Relaxed structures from a DFT study of interstitial O near the interface of SiO2 on 4H-SiC(1-100)

They can include metastable forms and reference structures, such as a clean host or a free molecule. Learned potentials proposed many of the starting structures, and made any amorphous part.

A periodic cell (C80H4O70Si112, charge +2), relaxed in HSE06:
266
Lattice="12.3112 0 0 0 10.0772 0 -0.1149 0.7693 25.09" pbc="T T T"
Si 4.495 5.272 0.232
C 1.473 7.178 0.245
C 4.665 7.177 0.195
H 3.034 10.028 0.201
Si 1.464 5.288 0.333
C 10.639 7.016 0.303
Si 10.701 5.135 0.398
Si 7.597 5.317 0.59
O 7.618 7.074 0.803
Si 3.006 2.78 1.145
C 6.036 4.585 1.137
Si 12.275 2.641 1.178
Si 6.089 2.667 1.193
C 12.265 4.538 1.179
C 9.136 4.567 1.246
C 3.009 4.677 1.222
Si 3.038 7.763 1.163
Si 12.244 7.756 1.181
C 3.033 9.627 1.223
C 6.16 9.637 1.225
C 9.159 9.642 1.224
C 12.212 9.63 1.213
Si 9.153 2.684 1.281
Si 6.05 7.793 1.295
Si 9.207 7.789 1.286
C 1.507 2.085 2.048
C 4.534 2.104 2.033
Si 1.482 0.188 2.073
Si 4.56 0.206 2.079
Si 10.716 0.183 2.139
C 7.615 2.087 2.121
C 10.719 2.084 2.096
Si 7.648 0.196 2.162
C 3.033 7.139 2.946
C 12.254 7.102 2.942
Si 6.057 5.218 3.003
Si 9.184 5.222 3.04
Si 12.262 5.203 2.977
Si 3.016 5.251 2.991
C 6.078 7.118 3.004
C 9.205 7.12 3.001
Si 1.492 2.706 3.844
Si 4.545 2.703 3.844
Si 1.486 7.749 3.848
C 1.48 9.635 3.843
C 4.569 9.647 3.848
Si 7.634 2.708 3.889
Si 10.728 2.699 3.876
C 1.484 4.597 3.862
C 4.542 4.591 3.861
C 7.623 4.603 3.859
C 10.725 4.588 3.865
Si 7.645 7.747 3.895
Si 10.747 7.743 3.89
Si 4.542 7.762 3.885
C 7.651 9.628 3.895
C 10.723 9.627 3.885
Si 3.019 0.189 4.74
C 3.018 2.08 4.723
C 6.09 2.084 4.721
C 9.185 2.083 4.747
C 12.266 2.082 4.732
Si 6.1 0.192 4.757
Si 9.193 0.187 4.78
Si 12.268 0.188 4.759
Si 1.485 5.227 5.649
Si 4.559 5.228 5.643
Si 10.731 5.227 5.649
C 1.491 7.121 5.622
C 4.565 7.123 5.635
C 7.657 7.119 5.639
C 10.737 7.117 5.641
Si 7.642 5.23 5.652
Si 3.022 2.705 6.503
Si 6.106 2.706 6.498
Si 9.197 2.707 6.53
Si 12.262 2.707 6.515
C 3.028 4.594 6.521
C 6.1 4.594 6.497
C 9.193 4.596 6.511
C 12.257 4.595 6.526
Si 3.029 7.744 6.529
Si 6.114 7.749 6.519
Si 9.2 7.748 6.534
Si 12.27 7.745 6.537
C 3.027 9.632 6.504
C 6.115 9.634 6.509
C 9.201 9.634 6.531
C 12.267 9.632 6.519
C 4.57 2.078 7.345
C 1.48 2.078 7.375
C 7.649 2.082 7.372
C 10.738 2.089 7.415
Si 1.491 10.264 7.405
Si 4.571 10.262 7.384
Si 7.658 10.267 7.402
Si 10.74 10.269 7.425
Si 3.041 5.223 8.31
Si 6.111 5.226 8.269
Si 9.201 5.23 8.296
Si 12.254 5.227 8.313
C 3.046 7.117 8.296
C 6.135 7.117 8.269
C 9.206 7.122 8.291
C 12.268 7.119 8.308
Si 1.478 2.698 9.148
Si 4.582 2.706 9.102
Si 7.654 2.709 9.146
C 7.648 4.596 9.114
C 4.588 9.616 9.137
Si 10.744 2.714 9.209
C 1.484 4.586 9.16
C 4.598 4.594 9.182
C 10.72 4.605 9.227
Si 1.504 7.745 9.182
Si 4.612 7.733 9.165
Si 7.668 7.75 9.174
Si 10.727 7.75 9.206
C 1.493 9.63 9.17
C 7.673 9.635 9.161
C 10.749 9.638 9.191
C 3.043 2.046 9.922
C 6.101 2.07 9.969
C 9.187 2.081 10.032
Si 3.054 10.229 10.024
Si 6.121 10.265 10.012
C -0.022 2.095 10.116
Si -0.029 10.27 10.099
Si 9.21 10.277 10.063
Si 1.489 5.235 10.922
Si 7.647 5.236 10.862
C 1.518 7.126 10.948
C 4.665 7.113 10.937
C 7.68 7.134 10.943
Si 4.649 5.22 10.994
Si 10.717 5.258 11.033
C 10.712 7.151 10.999
Si 3.035 2.701 11.62
Si 6.065 2.674 11.725
C 3.039 4.589 11.745
Si 9.207 2.687 11.806
C 9.121 4.566 11.796
Si 3.113 7.7 11.784
Si -0.032 7.762 11.821
Si 6.174 7.804 11.835
C 3.076 9.57 11.794
C 6.136 9.678 11.772
C 9.221 9.698 11.844
Si -0.011 2.752 11.93
C 6.207 4.548 11.863
C -0.031 4.645 11.902
Si 9.178 7.822 11.87
C -0.017 9.626 11.884
C 4.512 2.091 12.595
C 7.602 2.119 12.648
C 1.615 2.054 12.66
C 10.737 2.091 12.714
Si 1.572 10.226 12.684
Si 4.589 10.28 12.658
Si 7.648 10.329 12.683
Si 10.767 10.298 12.786
O 8.693 4.937 13.146
O 3.303 6.931 13.232
O 12.228 7.087 13.313
Si 3.009 5.342 13.447
Si 7.154 4.443 13.524
O 6.388 7.487 13.454
O 8.985 7.554 13.492
Si 0.113 5.489 13.57
H 10.671 2.477 13.739
O 2.122 2.529 13.94
O 7.306 2.833 13.882
Si 3.762 2.782 14.127
H 4.626 9.826 14.062
O 1.583 5.263 14.178
O 1.745 9.703 14.202
O 7.615 9.703 14.19
O 4.013 4.405 14.321
Si 7.668 8.075 14.31
O 10.853 9.838 14.353
O 11.429 4.953 14.704
O 6.645 5.125 14.86
O 4.197 2.099 15.496
Si 1.795 9.002 15.647
O 2.834 7.753 15.752
O 7.692 7.757 15.894
Si 11.233 9.411 15.866
O 0.276 8.52 15.95
Si 11.382 4.656 16.28
Si 6.127 5.168 16.381
O 11.017 3.093 16.476
O 5.119 6.433 16.489
O 10.002 8.666 16.559
O 2.308 10.126 16.706
O 11.546 0.609 16.791
O 10.163 5.535 16.837
Si 4.023 7.547 16.841
Si 4.215 2.861 16.922
O 5.508 3.797 16.968
O 2.988 3.896 17.115
O 0.465 4.927 17.092
O 4.64 9.049 17.124
Si 8.567 8.301 17.168
O 7.452 5.245 17.264
Si 11.744 2.028 17.444
O 0.976 2.432 17.669
Si 3.589 10.186 17.696
Si 1.548 3.941 17.811
Si 8.905 5.528 17.826
O 4.189 1.595 17.937
O 7.808 9.562 17.889
O 3.292 7.123 18.235
O 8.777 7.102 18.277
O 11.115 2.119 18.926
O 9.188 4.312 18.887
O 3.122 9.643 19.158
O 1.777 4.332 19.366
Si 8.084 10.213 19.354
O 7.981 1.791 19.467
Si 3.35 8.085 19.528
O 9.649 9.803 19.549
Si 8.681 3.197 19.964
O 4.84 7.947 20.129
O 11.838 8.217 20.241
O 7.055 9.489 20.434
Si 11.307 2.185 20.522
O 2.19 7.623 20.525
Si 10.773 9.393 20.619
O 7.718 4.203 20.864
Si 1.212 4.364 20.869
O 7.091 6.875 20.853
O 9.871 2.788 20.992
Si 0.695 7.382 21.036
Si 6.162 8.227 20.964
O 11.546 0.669 21.058
O 0.175 3.135 21.065
O 0.433 5.785 21.062
Si 7.96 5.671 21.424
O 9.476 6.195 21.821
O 9.814 8.823 21.801
O 2.442 4.17 21.954
O 0.623 7.949 22.548
O 5.622 8.312 22.516
Si 9.665 7.565 22.72
O 7.332 5.445 23.019
O 2.992 8.904 23.156
Si 2.74 4.514 23.503
O 8.15 7.462 23.488
Si 1.435 8.792 23.645
Si 4.548 8.882 23.604
O 0.793 10.303 23.725
O 4.096 5.426 23.806
C 7.609 6.348 23.835
O 5.007 10.449 23.757
O 7.656 0.793 23.927
O 10.484 0.836 23.938
O 1.457 5.427 23.927
O 10.586 8.014 23.976
H 10.499 5.465 24.071
Si 11.986 1.029 24.587
Si 6.18 1.077 24.606
Si 9.069 1.192 24.645
O 2.855 3.274 24.587
O 12.192 2.648 24.788
O 5.994 2.691 24.803
O 9.036 2.816 24.861

A periodic cell (C80H4O70Si112, charge +1, net moment 1 μB), relaxed in HSE06:
266
Lattice="12.3112 0 0 0 10.0772 0 -0.1149 0.7693 25.09" pbc="T T T"
Si 4.59 5.223 0.212
C 1.456 7.148 0.238
C 4.662 7.151 0.181
H 3.025 10.002 0.196
Si 1.464 5.261 0.322
C 10.639 6.96 0.317
Si 10.615 5.069 0.432
O 7.505 7.362 0.539
C 7.704 4.832 0.642
Si 3.013 2.759 1.133
C 6.246 4.523 1.11
Si 3.029 7.726 1.146
Si 6.109 2.634 1.192
Si 12.266 2.608 1.173
C 12.245 4.503 1.171
C 3.053 4.651 1.207
Si 12.225 7.709 1.194
Si 9.148 7.786 1.187
C 3.024 9.596 1.217
C 9.152 9.635 1.224
C 12.197 9.588 1.212
C 6.117 9.653 1.239
Si 9.152 2.618 1.301
C 9.025 4.463 1.289
Si 6.029 7.816 1.267
C 1.508 2.057 2.036
C 4.53 2.092 2.029
Si 1.471 0.156 2.06
Si 4.544 0.201 2.077
Si 10.705 0.151 2.134
C 7.612 2.031 2.136
C 10.728 2.041 2.107
Si 7.63 0.163 2.16
Si 6.104 5.19 2.947
C 3.028 7.112 2.935
C 9.164 7.088 2.924
Si 3.03 5.224 2.975
Si 9.149 5.182 3.016
Si 12.254 5.171 2.966
C 6.087 7.095 2.964
C 12.252 7.07 2.952
Si 1.49 2.68 3.829
Si 4.545 2.69 3.83
C 1.488 4.571 3.847
C 4.564 4.577 3.835
Si 1.481 7.722 3.839
Si 10.716 7.707 3.849
C 1.472 9.61 3.837
C 4.559 9.623 3.844
Si 7.629 2.682 3.886
Si 10.722 2.676 3.87
C 7.617 4.574 3.879
C 10.713 4.566 3.854
Si 4.547 7.734 3.857
Si 7.638 7.716 3.864
C 7.642 9.596 3.895
C 10.71 9.593 3.879
Si 3.013 0.166 4.73
Si 6.092 0.168 4.748
Si 12.257 0.161 4.746
C 3.016 2.06 4.716
C 6.083 2.059 4.721
C 9.182 2.056 4.748
C 12.263 2.058 4.727
Si 9.183 0.16 4.771
Si 1.482 5.205 5.632
Si 4.564 5.208 5.618
Si 7.635 5.206 5.647
Si 10.72 5.204 5.632
C 1.486 7.099 5.618
C 4.563 7.104 5.619
C 7.65 7.096 5.624
C 10.717 7.094 5.617
Si 3.017 2.687 6.491
Si 6.098 2.687 6.49
Si 9.191 2.687 6.522
Si 12.257 2.688 6.504
C 3.027 4.577 6.509
C 6.092 4.574 6.498
C 9.188 4.576 6.512
C 12.251 4.577 6.515
Si 3.026 7.724 6.514
Si 6.109 7.729 6.505
Si 9.189 7.726 6.52
Si 12.255 7.724 6.516
C 3.018 9.613 6.499
C 6.107 9.614 6.506
C 9.193 9.613 6.528
C 12.258 9.611 6.512
C 4.561 2.06 7.342
C 1.474 2.062 7.37
C 7.642 2.063 7.369
C 10.733 2.071 7.412
Si 1.482 10.246 7.394
Si 4.563 10.244 7.376
Si 7.65 10.248 7.394
Si 10.732 10.25 7.417
Si 3.034 5.208 8.299
Si 6.101 5.211 8.262
Si 9.194 5.214 8.289
Si 12.246 5.211 8.299
C 3.039 7.102 8.289
C 6.127 7.102 8.264
C 9.195 7.106 8.286
C 12.254 7.104 8.296
Si 1.469 2.685 9.139
Si 4.573 2.692 9.095
Si 7.646 2.696 9.137
C 7.639 4.582 9.11
C 4.578 9.602 9.133
Si 10.738 2.701 9.202
C 1.473 4.574 9.157
C 4.588 4.581 9.181
C 10.714 4.592 9.224
Si 1.494 7.731 9.167
Si 4.604 7.72 9.159
Si 7.659 7.736 9.169
Si 10.716 7.736 9.2
C 1.482 9.617 9.165
C 7.664 9.62 9.158
C 10.741 9.625 9.187
C 3.033 2.034 9.918
C 6.092 2.058 9.963
C 9.18 2.068 10.026
Si 3.043 10.216 10.016
Si 6.112 10.253 10.004
C -0.029 2.086 10.116
Si -0.038 10.26 10.094
Si 9.202 10.264 10.057
Si 1.473 5.226 10.92
Si 7.637 5.226 10.855
C 1.505 7.117 10.938
C 4.655 7.104 10.938
C 7.67 7.125 10.947
Si 4.637 5.211 10.99
Si 10.708 5.248 11.028
C 10.7 7.142 11.001
Si 3.024 2.693 11.613
Si 6.057 2.669 11.715
C 3.023 4.58 11.742
Si 9.199 2.679 11.796
C 9.112 4.557 11.785
Si 3.099 7.69 11.778
Si -0.041 7.757 11.814
Si 6.165 7.798 11.84
C 3.065 9.561 11.79
C 6.127 9.671 11.766
C 9.213 9.69 11.843
Si -0.021 2.746 11.931
C 6.197 4.541 11.859
C -0.049 4.641 11.918
Si 9.165 7.814 11.88
C -0.029 9.62 11.883
C 4.505 2.085 12.583
C 7.594 2.116 12.636
Si 4.579 10.274 12.65
C 1.608 2.046 12.659
C 10.726 2.086 12.711
Si 1.562 10.218 12.681
Si 7.639 10.328 12.672
Si 10.758 10.294 12.789
O 8.689 4.934 13.136
O 3.273 6.922 13.229
O 12.234 7.096 13.31
Si 2.985 5.332 13.444
Si 7.151 4.439 13.518
O 6.378 7.501 13.465
O 8.966 7.562 13.507
Si 0.088 5.499 13.594
H 10.655 2.472 13.737
O 2.124 2.515 13.939
O 7.304 2.828 13.873
Si 3.764 2.778 14.116
H 4.614 9.825 14.056
O 1.562 5.242 14.184
O 1.734 9.698 14.199
O 7.602 9.724 14.185
O 4.005 4.403 14.307
Si 7.653 8.099 14.33
O 10.846 9.854 14.364
O 11.393 5.054 14.761
O 6.655 5.124 14.855
O 4.229 2.106 15.481
Si 1.782 9.019 15.655
O 2.812 7.763 15.767
O 7.666 7.832 15.924
Si 11.215 9.44 15.887
O 0.261 8.554 15.969
Si 11.36 4.693 16.33
O 11.026 3.115 16.445
Si 6.134 5.194 16.376
O 5.12 6.458 16.435
O 9.983 8.69 16.571
O 2.309 10.154 16.693
O 11.514 0.637 16.818
Si 4.035 7.57 16.823
Si 4.222 2.879 16.902
O 5.503 3.83 16.966
O 10.155 5.512 16.995
O 2.972 3.89 17.059
O 0.465 4.943 17.114
O 4.646 9.081 17.076
Si 8.545 8.368 17.209
O 7.45 5.295 17.26
Si 11.719 2.066 17.456
O 0.96 2.443 17.68
Si 3.599 10.207 17.676
Si 1.555 3.945 17.804
O 4.194 1.617 17.92
Si 8.856 5.576 17.942
O 7.843 9.652 17.954
O 3.364 7.139 18.239
O 8.738 7.169 18.308
O 11.073 2.22 18.923
O 9.026 4.412 19.07
O 3.15 9.655 19.135
O 1.846 4.334 19.345
Si 8.131 10.279 19.443
Si 3.438 8.111 19.527
O 7.984 1.852 19.628
O 9.699 9.854 19.6
O 4.932 8.028 20.103
O 12.022 8.324 20.099
Si 8.616 3.289 20.183
Si 11.309 2.254 20.52
O 2.312 7.62 20.544
O 7.127 9.524 20.513
Si 10.909 9.427 20.576
Si 1.251 4.404 20.839
O 7.139 6.896 20.86
O 11.627 0.738 21.011
O 0.19 3.204 21.03
O 0.483 5.837 20.974
Si 0.78 7.429 20.967
Si 6.234 8.24 20.997
O 9.902 2.843 21.073
O 7.692 4.222 21.19
Si 7.805 5.733 21.763
O 10.113 8.734 21.778
O 2.462 4.19 21.936
O 9.383 6.175 22.059
O 0.659 7.964 22.481
O 5.63 8.328 22.532
Si 9.776 7.592 22.794
O 6.976 5.843 23.188
O 2.981 8.901 23.165
Si 2.751 4.502 23.496
O 8.402 7.896 23.588
Si 1.419 8.77 23.637
Si 4.535 8.88 23.604
O 0.778 10.279 23.723
O 4.106 5.4 23.797
O 4.981 10.448 23.767
O 7.633 0.791 23.928
O 10.462 0.782 23.933
O 1.458 5.403 23.915
O 10.839 7.879 24.014
H 10.386 5.385 24.119
Si 7.533 6.792 24.376
Si 11.962 0.988 24.586
Si 6.162 1.069 24.611
Si 9.051 1.166 24.642
O 2.85 3.253 24.573
O 12.172 2.606 24.789
O 5.981 2.678 24.797
O 9.046 2.782 24.869

A periodic cell (C80H4O70Si112), relaxed in HSE06:
266
Lattice="12.3112 0 0 0 10.0772 0 -0.1149 0.7693 25.09" pbc="T T T"
Si 7.719 5.096 0.115
Si 4.491 5.337 0.203
C 1.423 7.204 0.237
C 4.417 7.24 0.217
H 2.971 10.063 0.209
Si 1.452 5.318 0.326
Si 10.743 5.125 0.403
C 10.8 7.007 0.363
C 6.096 4.643 1.011
Si 6.071 2.73 1.137
Si 2.987 2.828 1.138
Si 9.269 7.771 1.133
Si 12.265 2.65 1.18
C 9.162 4.513 1.172
C 12.295 4.533 1.2
C 3.004 4.71 1.205
Si 2.933 7.802 1.158
Si 12.262 7.767 1.213
Si 5.859 7.902 1.176
C 12.189 9.645 1.221
C 2.978 9.673 1.236
C 6.059 9.742 1.243
C 9.142 9.658 1.203
Si 9.17 2.68 1.254
C 1.496 2.109 2.05
C 4.51 2.171 2.019
Si 1.444 0.223 2.072
Si 7.609 0.207 2.115
Si 10.681 0.192 2.119
Si 4.51 0.284 2.071
C 7.601 2.105 2.078
C 10.719 2.078 2.098
Si 9.153 5.223 2.922
Si 6.087 5.255 2.86
C 9.171 7.121 2.903
C 2.993 7.17 2.947
C 6.081 7.157 2.881
Si 12.258 5.215 2.967
Si 3.007 5.283 2.964
C 12.254 7.116 2.968
Si 1.477 2.73 3.83
Si 7.616 2.732 3.833
Si 10.709 2.72 3.849
Si 4.534 2.753 3.81
C 4.56 4.64 3.804
C 7.61 4.624 3.802
C 10.698 4.608 3.828
Si 10.705 7.745 3.836
Si 4.537 7.788 3.819
Si 7.63 7.763 3.796
C 1.454 9.66 3.848
C 4.539 9.679 3.835
C 1.482 4.618 3.86
Si 1.467 7.772 3.857
C 7.628 9.646 3.863
C 10.694 9.633 3.871
Si 3 0.215 4.724
Si 6.081 0.215 4.72
Si 9.164 0.202 4.745
Si 12.236 0.204 4.739
C 3.009 2.11 4.71
C 6.076 2.109 4.694
C 9.163 2.101 4.723
C 12.246 2.101 4.723
Si 1.473 5.249 5.63
Si 7.627 5.25 5.585
Si 10.705 5.243 5.602
Si 4.559 5.256 5.586
C 1.474 7.142 5.631
C 7.636 7.142 5.577
C 10.707 7.133 5.61
C 4.556 7.152 5.592
Si 3.008 2.73 6.478
Si 6.091 2.728 6.461
Si 9.174 2.726 6.495
Si 12.241 2.728 6.491
C 3.024 4.62 6.498
C 6.089 4.617 6.464
C 9.17 4.615 6.481
C 12.235 4.616 6.504
Si 3.02 7.766 6.501
Si 6.103 7.77 6.472
Si 9.172 7.764 6.49
Si 12.24 7.762 6.511
C 12.242 9.65 6.51
C 3.007 9.655 6.496
C 6.096 9.656 6.487
C 9.178 9.652 6.511
C 4.555 2.1 7.327
C 1.462 2.101 7.361
C 7.63 2.1 7.352
C 10.715 2.108 7.399
Si 1.468 10.284 7.386
Si 4.554 10.282 7.361
Si 7.637 10.285 7.375
Si 10.715 10.286 7.404
Si 6.094 5.245 8.231
C 6.118 7.137 8.24
Si 3.026 5.244 8.284
Si 9.18 5.247 8.26
Si 12.231 5.245 8.284
C 3.032 7.137 8.28
C 9.181 7.14 8.266
C 12.241 7.137 8.293
Si 1.456 2.717 9.127
Si 4.564 2.724 9.077
Si 7.635 2.726 9.118
C 1.461 4.607 9.147
C 7.628 4.614 9.09
Si 4.596 7.751 9.143
C 4.568 9.635 9.123
C 7.653 9.652 9.145
Si 10.723 2.731 9.186
C 4.582 4.613 9.164
C 10.698 4.623 9.208
Si 1.482 7.762 9.157
Si 7.647 7.767 9.15
Si 10.7 7.767 9.185
C 1.47 9.648 9.161
C 10.728 9.656 9.181
C 3.023 2.064 9.905
C 6.082 2.087 9.949
C 9.167 2.096 10.014
Si 3.031 10.245 10.008
Si 6.102 10.282 9.991
Si 9.189 10.292 10.047
C -0.043 2.115 10.108
Si 12.26 10.289 10.091
Si 7.627 5.251 10.835
Si 1.459 5.252 10.912
C 1.494 7.143 10.931
C 4.646 7.13 10.926
C 7.658 7.15 10.932
Si 4.627 5.237 10.973
Si 10.694 5.273 11.012
C 10.686 7.167 10.99
Si 3.011 2.715 11.601
Si 6.046 2.691 11.699
C 3.012 4.603 11.73
Si 9.187 2.699 11.783
C 6.188 4.564 11.842
C 9.1 4.578 11.769
Si 3.089 7.712 11.767
Si -0.054 7.779 11.806
Si 6.155 7.822 11.83
C 3.052 9.584 11.788
C 6.117 9.694 11.755
C 9.2 9.713 11.836
Si -0.036 2.767 11.923
C 12.245 4.664 11.917
Si 9.151 7.836 11.869
C -0.038 9.643 11.889
C 4.493 2.108 12.57
C 7.581 2.135 12.623
Si 4.571 10.296 12.64
C 1.595 2.067 12.652
C 10.712 2.103 12.71
Si 1.554 10.237 12.696
Si 7.627 10.347 12.666
Si 10.743 10.308 12.795
O 8.68 4.956 13.121
O 3.265 6.939 13.216
O 12.215 7.117 13.303
Si 2.974 5.35 13.433
Si 7.142 4.458 13.496
O 6.37 7.525 13.457
O 8.953 7.582 13.498
Si 0.069 5.523 13.599
H 10.64 2.496 13.733
O 2.108 2.546 13.929
O 7.295 2.849 13.859
H 4.612 9.849 14.046
Si 3.75 2.796 14.104
O 1.549 5.266 14.173
O 1.74 9.736 14.228
O 7.592 9.742 14.181
O 3.989 4.419 14.302
Si 7.644 8.115 14.331
O 10.818 9.847 14.368
O 6.638 5.137 14.83
O 11.387 5.098 14.792
O 4.209 2.092 15.456
O 2.808 7.741 15.745
Si 1.782 9.006 15.669
O 7.665 7.836 15.924
O 0.253 8.534 15.949
Si 11.199 9.414 15.889
Si 11.374 4.675 16.35
O 11.072 3.087 16.405
Si 6.137 5.165 16.358
O 5.113 6.417 16.429
O 9.978 8.662 16.599
O 11.523 0.611 16.81
Si 4.032 7.537 16.803
O 2.312 10.081 16.773
Si 4.232 2.842 16.889
O 5.519 3.787 16.932
O 4.67 9.039 17.029
O 2.993 3.86 17.064
O 0.488 4.918 17.119
O 10.171 5.434 17.085
O 7.469 5.253 17.215
Si 8.534 8.327 17.24
Si 11.739 2.041 17.44
O 0.982 2.415 17.672
Si 3.65 10.147 17.7
Si 1.576 3.917 17.811
O 4.222 1.574 17.898
Si 8.834 5.501 17.986
O 7.825 9.591 18.011
O 3.356 7.118 18.216
O 8.709 7.106 18.325
O 11.087 2.205 18.899
O 8.923 4.318 19.104
O 3.33 9.591 19.189
O 1.876 4.31 19.346
Si 8.117 10.166 19.532
Si 3.521 8.017 19.553
O 9.703 9.79 19.615
O 7.959 1.745 19.767
O 5.022 7.771 20.08
O 12.011 8.268 20.106
Si 8.611 3.21 20.277
Si 11.348 2.204 20.497
O 2.333 7.589 20.533
O 7.16 9.305 20.569
Si 10.911 9.376 20.603
Si 1.266 4.385 20.839
O 11.674 0.686 20.963
O 0.226 3.162 21.001
O 0.497 5.812 20.963
Si 0.797 7.405 20.972
O 9.955 2.775 21.076
Si 6.216 8.067 21.131
O 7.057 6.693 21.336
O 7.811 4.14 21.364
O 10.096 8.755 21.825
O 2.461 4.198 21.949
Si 7.941 5.579 22.127
O 9.463 6.225 22.215
O 0.662 7.963 22.47
O 5.431 8.343 22.517
Si 9.754 7.676 22.922
O 2.903 9.014 23.142
Si 2.73 4.56 23.503
Si 1.367 8.814 23.634
Si 4.44 8.935 23.638
O 7.476 5.323 23.668
O 8.385 8.059 23.687
O 0.716 10.318 23.702
O 4.067 5.482 23.781
O 4.934 10.496 23.77
O 10.442 0.827 23.919
O 7.595 0.875 23.921
O 1.433 5.458 23.913
O 10.907 7.972 24.041
H 10.639 5.449 24.091
Si 11.931 1.032 24.589
Si 6.118 1.121 24.603
Si 9.025 1.199 24.629
O 2.831 3.315 24.581
O 5.926 2.739 24.765
O 12.164 2.65 24.794
O 9.06 2.817 24.84
C 7.951 7.744 24.992
O 6.705 8.302 25.017
